Computed values

formula; symmetry; case; method; remark; result
WSi2C3; P3m1; As substituting for C (site 4 of 6), 1 in 24; PBE; -; density of states N(E) averaged over approximately EF ± 0.4 eV 0.297 states/eV per atom
PbSi2GeSn2; P3m1, No. 156; -; PBE+SOC; -; density of states N(E) averaged over approximately EF ± 0.4 eV 0.068 states/eV per atom
NbW2MoSi8; Cmmm, No. 65; -; r²SCAN+rVV10; doubtful: the average over energy may be far from the value at the Fermi level itself, and can even change the other way; density of states N(E) averaged over approximately EF ± 0.4 eV 0.222 states/eV per atom
SrAg2Ge2; I4/mmm, No. 139; -; r²SCAN; -; density of states N(E) averaged over approximately EF ± 0.4 eV 0.310 states/eV per atom
fluorite-type LuH2; -; neutral Va_Lu defect, supercell of 24 atoms; PBEsol; doubtful: the average over energy may be far from the value at the Fermi level itself, and can even change the other way; density of states N(E) averaged over approximately EF ± 0.4 eV 0.184 states/eV per atom
TaMo2CuAl7; Cm; -; PBEsol; -; density of states N(E) averaged over approximately EF ± 0.4 eV 0.407 states/eV per atom
Ni3Cu3Al2; P-4m2, No. 115; neutral Cu_Ni defect (site 1 of 3), supercell of 32 atoms; r²SCAN; -; density of states N(E) averaged over approximately EF ± 0.4 eV 0.370 states/eV per atom
LaNi2SiGe; Fmm2; -; PBEsol; doubtful; density of states N(E) averaged over approximately EF ± 0.4 eV 0.731 states/eV per atom
FeCo5; P-6m2, No. 187; Ni_Co defect (site 3 of 3), doped with 5% nickel; PBEsol; -; "density of states N(E) averaged over approximately EF ± 0.4 eV 1.154 states/eV per atom; near-EF spin polarization -29.24 %; total spin moment per cell 39.11 μB; maximum local spin moment 2.170 μB"
TiTa3C3; R3m; -; LDA; -; density of states N(E) averaged over approximately EF ± 0.4 eV 0.429 states/eV per atom
A15 Mo3Si; Pm-3n; -; LDA; -; density of states N(E) averaged over approximately EF ± 0.4 eV 0.490 states/eV per atom
TiRu2Al; P4/mmm; -; LDA; -; density of states N(E) averaged over approximately EF ± 0.4 eV 0.541 states/eV per atom
CeAuSn; P63mc, No. 186; -; revPBE; -; "density of states N(E) averaged over approximately EF ± 0.4 eV 1.488 states/eV per atom; near-EF spin polarization 82.39 %; maximum local spin moment 0.928 μB"
Pd6Si2Ge; P-6, No. 174; -; PBE; -; density of states N(E) averaged over approximately EF ± 0.4 eV 0.214 states/eV per atom
ordered In0.5Ga0.5Te; R-3m, No. 166; Sn_Ga defect, sublattice concentration 1/7; r²SCAN; -; density of states N(E) averaged over approximately EF ± 0.4 eV 0.409 states/eV per atom
rock-salt ZrC; Fm-3m; P substituting for C, 1 in 16; rVV10; -; density of states N(E) averaged over approximately EF ± 0.4 eV 0.175 states/eV per atom